DFT results

At the r²SCAN + T-matrix level, indium on the boron site in zincblende BP (F-43m, no. 216) (electrically neutral) (remark: not checked against measurements) shows a lowest phonon scattering resonance frequency (sharp or broad) from phase-shift analysis of 3.5 THz.
According to PBEsol (partly with r²SCAN force constants) + T-matrix, phosphorus on the hafnium site in m-HfO2 (defect charge +1, P relaxes away from the ideal site) (remark: not checked against measurements; the defect's scattering is probably a little low; a charged defect's resonance can depend on the cell's size; the host's anharmonic force constants fit less well than usual) has a lowest phonon scattering resonance frequency (sharp or broad) from phase-shift analysis of 2.2 THz.